Computed values

Task: estimate the DFT-PBEsol result for monoclinic Sc2Nb2O7 (C2/m, No. 12).
Answer: transverse speed of sound in a polycrystal 3.341 km/s and elastic Debye temperature 468.4 K